{"formula": "silicon (100) surface in the 2×1 reconstruction with one fluorine atom bonded to each dimer atom", "case": "O atom (in C5H2F6O2; bonded to C, and to Si of the surface; accepting an H bond from O) of reacted hexafluoroacetylacetone (enol) (inserted into a surface Si-Si bond), θ = 0.85 nm⁻²", "xc": "r²SCAN+rVV10", "remark": "other products may be lower", "r(O-C) [Å]": 1.43, "length of the O-Si bond to the substrate [Å]": 1.64, "H···acceptor distance of the hydrogen bond accepted from O [Å]": 2.00, "height above the topmost non-hydrogen atom of the adsorbate-free surface [Å]": -0.2}
{"formula": "amorphous SiO2 terminated with 2.1 OSiMe3 and 2.1 OH per nm²", "case": "O atom (in C5H10O2; bonded to C, and to Si of the surface) of reacted tBuCOOH (turned into C6H13O2 (with CH3 from the slab, on Si)), θ = 0.69 nm⁻²", "xc": "r²SCAN+rVV10", "remark": "one small patch, and a learned potential made the glass; the surface is metastable, as it has a lower form; other products may be lower", "r(O-C) [Å]": 1.42, "length of the O-Si bond to the substrate [Å]": 1.64, "height above the topmost non-hydrogen atom of the adsorbate-free surface [Å]": -0.6}
{"formula": "Mo(110) (clean surface)", "case": "O atom (bonded to C; one of 3 alike) of intact adsorbed Cr(CO)6, θ = 0.89 nm⁻²", "xc": "r²SCAN+rVV10", "r(O-C) [Å]": 1.14, "height above the topmost non-hydrogen atom of the adsorbate-free surface [Å]": 4.2}
{"formula": "bare Ta(110)", "case": "O atom (in C3H7O; bonded to C, and to 3 Ta of the surface) of reacted iPrOH (split into C3H7O (on Ta) and H (on Ta)), coverage 0.81 per nm²", "xc": "r²SCAN+rVV10", "remark": "other products may be lower", "r(O-C) [Å]": 1.49, "shortest O–Ta_surf bond distance [Å]": 2.16, "length of the longest bond from oxygen to surface tantalum [Å]": 2.23, "height above the topmost non-hydrogen atom of the adsorbate-free surface [Å]": 1.4}
{"formula": "4H-silicon carbide", "sg": "P63mc, No. 186", "case": "O interstitial neighboring a Mg dopant on a Si site, 4H structure, net charge -1, Cs-symmetric geometry", "xc": "RPBE at r²SCAN's lattice", "oxygen–carbon bond distance in the defect center [Å]": 1.366}
{"formula": "surface-hydroxylated m-HfO2(-111) (2.3 OH_t and 2.3 OH_br per nm²)", "case": "O atom (in C8H19HfO3; bonded to C and Hf, and to Hf of the surface) of the adsorbed product of the step O-Hf(OtBu)3* + H2O → O-Hf(OH)(OtBu)2* + tBuOH (earlier: Hf(OtBu)4 binds at O-H and loses OtBu as tBuOH), θ = 0.76 nm⁻²", "xc": "r²SCAN+rVV10", "remark": "the product may have lower forms", "r(O-C) [Å]": 1.47, "r(O-Hf) [Å]": 2.07, "length of the O-Hf bond to the substrate [Å]": 2.26, "height above the topmost non-hydrogen atom of the adsorbate-free surface [Å]": 0.6}
{"formula": "bare Al(111)", "case": "O atom (bonded to C and Al, and to Al of the surface) of intact adsorbed AlMe2(OiPr), coverage 0.91 per nm²", "xc": "r²SCAN+rVV10", "r(O-C) [Å]": 1.46, "r(O-Al) [Å]": 1.85, "length of the O-Al bond to the substrate [Å]": 1.87, "height above the topmost non-hydrogen atom of the adsorbate-free surface [Å]": 2.3}
{"formula": "amorphous Ta2O5 with 4.7 OH groups/nm²", "case": "O atom (in C2H3O2; bonded to C, and to Ta of the surface) of reacted acetic acid (split into C2H3O2 (on Ta) and H (on O)), θ = 0.79 nm⁻²", "xc": "r²SCAN+rVV10", "remark": "one small patch, and a learned potential made the glass; the surface is metastable, as it has a lower form; other products may be lower", "r(O-C) [Å]": 1.30, "length of the O-Ta bond to the substrate [Å]": 2.06, "height above the topmost non-hydrogen atom of the adsorbate-free surface [Å]": -0.8}